First-principles data

GaSe 4-layer slab, AbbA/BccB/CaaC/BccB stacking, stacking written from the bottom layer up, anion sites capitalized
functional: r2SCAN+rVV10
a (constrained to the monolayer lattice constant a$_{ML}$): 3.751 Å

MoSSe bilayer undergoing AbA BcB → AbA CaC interlayer sliding, layers Se-Mo-S (lower) and S-Mo-Se (upper) counted from the bottom, biaxial strain of -4%, stacking sequence read from the bottom up, capital letters denote anions
functional: r2SCAN+rVV10
remark: not checked against measurements
a (constrained to the lattice constant of an identically strained monolayer): 3.106 Å
magnitude of ΔV across a lone MoSSe layer on this lattice: 0.776 V
change in the electrostatic potential discontinuity, top-side minus bottom-side vacuum: 108.9 mV
switchable 2D polarization (half the absolute change in out-of-plane dipole moment per unit area): 0.482 pC/m
layer-layer binding energy: 22.61 meV/Å^2
barrier to relative in-plane translation of the layers: 13.54 meV per unit cell